When CaGeN2 [I-42d] is calculated with HSE, the volume per atom is 13.2 Å3/atom.
We ran r2SCAN+U on BaVSi2O7 [Cmcm] and found that its E_form is -3.08 eV per atom.
When Y3P2S [Immm] is calculated with r²SCAN, the ρ is 4.47 g/cc, the signed distance to the hull of all other phases (positive above) is -6 meV per atom, the cohesive energy E_c is 5.76 eV per atom and the total DOS at the Fermi energy is 0.24 per eV per atom.
We ran r2SCAN+rVV10 on LiSr2ReN4 [P21/m] and found that its self-trapped hole level depth is 0.53 eV and its E_ST (hole) is 0.11 eV.
When CeIrIn2 [Cmcm] is calculated with r²SCAN, the largest atomic magnetic moment is 0.92 μ_B, the saturation magnetization is 0.00 T, the absolute spin polarisation at the Fermi level is 0.00 % and the energetic preference for ferromagnetism over the lowest-lying alternative ordering is -18 meV per magnetic atom.
We ran r2SCAN+rVV10 on zinc-blende GeSi [F-43m] and found that its volume per atom is 21.2 Å3/atom.
When Sm3GaS6 [Pnnm] is calculated with r²SCAN, the bulk modulus B_0 is 85 GPa.
We ran LDA on zinc-blende GaSb [F-43m] and found that its bulk modulus B_0 is 56 GPa. Experimentally, it has a bulk modulus of 56.43 GPa.